Simulation summary

## Lu-doped wurtzite Ga0.75Sc0.25N with Lu on 2.08% of cation sites, stress-free, one quasi-random Ga35Sc12LuN48 cell
LDA results
remark: not checked against measurements
longitudinal sound speed along c at open circuit: 7.09 km/s

## Li/Y co-substituted wurtzite ZnO with cation-site fractions of 4.17% Li and 4.17% Y, stress-free, one quasi-random Zn44Li2Y2O48 cell
r2SCAN results
remark: not checked against measurements
longitudinal sound speed along c at open circuit: 6.18 km/s

## wurtzite AlN with In on 4.17% of the cation sites and Gd on 4.17% of the cation sites, stress-free, one quasi-random Al44In2Gd2N48 cell
LDA results
longitudinal sound speed along c at open circuit: 9.76 km/s

## Mg-doped wurtzite BeO with Mg on 41.7% of cation sites, stress-free, one quasi-random Be28Mg20O48 cell
HSE06 results
remark: not checked against measurements
longitudinal sound speed along c at open circuit: 9.39 km/s

## wurtzite AlN with C on 4.17% of the anion sites and O on 4.17% of the anion sites, stress-free, Al48C2N44O2 cell
r2SCAN results
longitudinal sound speed along c at open circuit: 10.99 km/s

## wurtzite AlN with Mg on 8.33% of the cation sites and Si on 8.33% of the cation sites, (0001) film at -2% biaxial strain, one quasi-random Al40Mg4Si4N48 cell
LDA results
remark: not checked against measurements
longitudinal sound speed along c at open circuit: 11.22 km/s

## oxygen-doped wurtzite AlN (6.25% of the anion sites) with 2.08% compensating cation vacancies, (0001) film at -3% biaxial strain, Al47N45O3 cell
r2SCAN+rVV10 results
remark: not checked against measurements
longitudinal sound speed along c at open circuit: 11.69 km/s

## wurtzite AlN with Y on 8.33% of the cation sites, with the dopants confined to every second basal plane, stress-free, Al44Y4N48 cell
LDA results
longitudinal sound speed along c at open circuit: 10.04 km/s

## wurtzite GaN with Sc on 33.3% of the cation sites, (0001) film at +3% biaxial strain, one quasi-random Ga32Sc16N48 cell
LDA results
remark: not checked against measurements
longitudinal sound speed along c at open circuit: 6.68 km/s

## wurtzite AlN with In on 8.33% of the cation sites, (0001) film at +1% biaxial strain, one quasi-random Al44In4N48 cell
r2SCAN+rVV10 results
remark: not checked against measurements
longitudinal sound speed along c at open circuit: 10.10 km/s

## wurtzite AlN:Ge with 6.25% cation-site substitution and 2.08% of cation sites vacant for charge compensation, stress-free, one quasi-random Al44Ge3N48 cell
LDA results
longitudinal sound speed along c at open circuit: 10.47 km/s

## Lu-doped wurtzite Al0.83Sc0.17N with Lu on 12.5% of cation sites, stress-free, one quasi-random Al34Sc8Lu6N48 cell
HSE06 results
longitudinal sound speed along c at open circuit: 7.87 km/s

## Y-doped wurtzite GaN with Y on 33.3% of cation sites, (0001) film at -2% biaxial strain, one quasi-random Ga32Y16N48 cell
r2SCAN+rVV10 results
remark: not checked against measurements
longitudinal sound speed along c at open circuit: 6.72 km/s

## Al-doped wurtzite Ga0.75Sc0.25N with Al on 16.7% of cation sites, stress-free, one quasi-random Ga28Sc12Al8N48 cell
r2SCAN+rVV10 results
remark: not checked against measurements
longitudinal sound speed along c at open circuit: 7.67 km/s

## Ca/Ti co-substituted wurtzite AlN with cation-site fractions of 8.33% Ca and 8.33% Ti, (0001) film at +1% biaxial strain, one quasi-random Al40Ca4Ti4N48 cell
r2SCAN results
remark: not checked against measurements
longitudinal sound speed along c at open circuit: 9.71 km/s

## Ca/Si co-substituted wurtzite AlN with cation-site fractions of 16.7% Ca and 16.7% Si, stress-free, one quasi-random Al32Ca8Si8N48 cell
PBEsol results
longitudinal sound speed along c at open circuit: 9.49 km/s

## Y-doped wurtzite Al0.75Sc0.25N with Y on 16.7% of cation sites, (0001) film at +2% biaxial strain, one quasi-random Al28Sc12Y8N48 cell
r2SCAN+rVV10 results
remark: not checked against measurements
longitudinal sound speed along c at open circuit: 7.94 km/s

## Sc-doped wurtzite GaN with Sc on 16.7% of cation sites, (0001) film at -2% biaxial strain, one quasi-random Ga40Sc8N48 cell
PBEsol results
remark: not checked against measurements
longitudinal sound speed along c at open circuit: 7.74 km/s

## wurtzite AlN with Mg on 8.33% of the cation sites and Zr on 8.33% of the cation sites, (0001) film at -1% biaxial strain, one quasi-random Al40Mg4Zr4N48 cell
r2SCAN results
remark: not checked against measurements
longitudinal sound speed along c at open circuit: 10.06 km/s

## Mg/Ge co-substituted wurtzite GaN with cation-site fractions of 12.5% Mg and 12.5% Ge, stress-free, one quasi-random Ga36Mg6Ge6N48 cell
r2SCAN results
remark: not checked against measurements
longitudinal sound speed along c at open circuit: 8.00 km/s

## wurtzite AlN with Lu on 8.33% of the cation sites, (0001) film at -2% biaxial strain, one quasi-random Al44Lu4N48 cell
r2SCAN+rVV10 results
remark: not checked against measurements
longitudinal sound speed along c at open circuit: 9.77 km/s

## Gd-doped wurtzite Al0.67Sc0.33N with Gd on 4.17% of cation sites, stress-free, one quasi-random Al30Sc16Gd2N48 cell
HSE06 results
longitudinal sound speed along c at open circuit: 8.29 km/s

## wurtzite AlN with Ca on 12.5% of the cation sites and Ge on 12.5% of the cation sites, stress-free, one quasi-random Al36Ca6Ge6N48 cell
HSE06 results
longitudinal sound speed along c at open circuit: 9.63 km/s

## wurtzite GaN with B on 8.33% of the cation sites, stress-free, one quasi-random Ga44B4N48 cell
HSE06 results
remark: not checked against measurements
longitudinal sound speed along c at open circuit: 8.33 km/s